Computed values

Crystal; System; Method; Remark; C 1s binding energy (referenced to the vacuum level of the adsorbate-free surface, calibrated to one measured line) [eV]
fluorinated (-111) facet of m-HfO₂ (θ_F = 18.3 nm⁻²); "C atom (bonded to 2 H, O and C; C-O 1.47 Å, C-C 1.50 Å; one of 3 alike) of intact adsorbed Si(OEt)4, coverage 0.76 per nm²"; r2SCAN ΔSCF on r2SCAN+rVV10 geometries; "its lab check passed, but had no case like this; the surface is metastable, as it has a lower form; a bond of the surface opens"; 293.49
a-Al₂O₃ (7.2 OH/nm²); "C atom (in a molecule with no bond to the surface; bonded to 2 H and 2 C; one of 2 alike) of intact adsorbed (benzene)(1,3-cyclohexadiene)ruthenium, coverage 0.90 per nm²"; r2SCAN ΔSCF on r2SCAN+rVV10 geometries; "its lab check passed, but had no case like this; one small patch, and a learned potential made the glass; the surface is metastable, as it has a lower form"; 289.29
(101) surface of α-cristobalite SiO₂ with a single-silanol density of 4.9 nm⁻²; "C atom (in C9H17N2O3Ti; bonded to H and 2 C; C-C 1.34 to 1.49 Å) of the adsorbed product of the step O-Ti(C5H5)(NMe2)2* + O3 → O-Ti(NMe2)2(C5H5O3)* (earlier: TiCp(NMe2)3 binds at O-H and loses NMe2 as HNMe2), coverage 0.61 per nm²"; HSE06 ΔSCF on r2SCAN+rVV10 geometries; "its lab check passed, but had no case like this; the product may have lower forms"; 289.76